formula; system; method; remark; result
bare (110) face of tungsten; "reaction [C2H5O]* + HfCl4 → Cl* + [C2H5O]HfCl3 at a full inhibitor layer of ethanol (bound by EtOH → C2H5O* + ½ H2; 6.7 per nm²), 1.48 nm² cell"; optB88-vdW//r2SCAN+rVV10; "not checked against measurements; the separated products may be too high"; overall reaction energy, separated reactants to separated products -0.49 eV
H-transfer step from adsorbed CH2CHC to the Mo(110) surface, CH2CHC* → CHCHC* + H*; -; optB88-vdW//rev-vdW-DF2; not checked against measurements; reaction energy at infinite separation of the adsorbed species -0.41 eV
reaction Ti(N(CH3)2)3(Cp)* → Ti(N(CH3)2)2(Cp)* + N(CH3)2* on Al-terminated γ-TiAl(110); -; rev-vdW-DF2; this method puts whole depositions too far uphill; reaction energy at infinite separation of the adsorbed species -1.60 eV
hydroxylated m-ZrO2(-111) slab carrying 4.5 bridging OH per nm²; "reaction O-H* + HfCl4 → O-HfCl3* + HCl at a full inhibitor layer of butanethiol (bound by BuSH + OH* → C4H9S* + H2O; 3.0 per nm²), 1.33 nm² cell"; optB88-vdW//r2SCAN+rVV10; not checked against measurements; overall reaction energy, separated reactants to separated products -0.87 eV
porous OSG (SiCOH) network of composition Si27C18O45H54 with three Si atoms for every two methyl groups; reaction Si-CH3 + H2O → Si-OH + CH4 of one molecule with one Si-CH3 bond, at one 1.84 Å bond picked for a low product, with the attacked Si bonded to 3 O and 1 C, and the leaving C to 3 H and 1 Si at angles of 110°, 111° and 111° to the bond; r2SCAN on r2SCAN+rVV10 geometries; "the same calculation in r2SCAN+rVV10 missed its lab check on reaction energies; the glass is a bond-switching model"; reaction energy (relative to the gas-phase molecule and pristine glass, by-product in the gas phase, negative if exothermic) -1.36 eV
reaction Sc(Me-amd)(Cp)* → Sc(Me-amd)* + (Cp)* on Al/Sc-terminated Al3Sc(111); Me-amd: N,N'-dimethylacetamidinate; rev-vdW-DF2; this method puts whole depositions too far uphill; reaction energy at infinite separation of the adsorbed species 0.80 eV
InP (001) (2x4 mixed-dimer reconstruction, otherwise clean); "reaction C2H5* → H* + C2H4(g) (β-hydride elimination; the group's β H atom goes to a surface P atom that is bonded to its site) at the two atoms of one dimer (In-C2H5 and bare P), 2.77 nm² cell"; rev-vdW-DF2//r2SCAN+rVV10; not checked against measurements; "ΔE_rxn (separated products) 0.64 eV; reaction energy with products still adsorbed 0.70 eV; ΔE_des of the gaseous product -0.06 eV"
Br* + H2O* → OH* + HBr* on Si-terminated tetragonal MoSi2(112); -; rev-vdW-DF2; not checked against measurements; reaction energy at infinite separation of the adsorbed species 0.36 eV
bare (111) face of copper; "reaction Hf(NMe2)4 → C8H23HfN4* + H* (by C-H scission; Hf(NMe2)4 = tetrakis(dimethylamido)hafnium) at a full inhibitor layer of HCOOH (bound by HCOOH → CHO2* + ½ H2; 6.7 per nm²), 1.48 nm² cell"; optB88-vdW//r2SCAN+rVV10; "not checked against measurements; the inhibitors move aside, over an unknown barrier"; energy change of reaction from isolated reactants to adsorbed products -1.40 eV
a-Al2O3 slab with 7.2 surface OH per nm²; reaction HBpin → B(pin)* + H* (HBpin = pinacolborane), 1.11 nm² cell; optB88-vdW//r2SCAN+rVV10; "not checked against measurements; one patch of a glass that a learned potential made; the product is barely a minimum; the slab has a lower form"; energy change of reaction from isolated reactants to adsorbed products -0.61 eV
the reaction SiH2Cl* → SiH2* + Cl* on Si-terminated NbSi2(10-12); -; optB88-vdW//rev-vdW-DF2; not checked against measurements; reaction energy at infinite separation of the adsorbed species -0.53 eV
bare C54-TiSi2(001); reaction HfCpCl3 → Hf(C5H5)Cl2* + Cl* (HfCpCl3 = trichloro(cyclopentadienyl)hafnium), 1.57 nm² cell; optB88-vdW//r2SCAN+rVV10; "not checked against measurements; other bonds change too; the slab has a lower form"; energy change of reaction from isolated reactants to adsorbed products -3.15 eV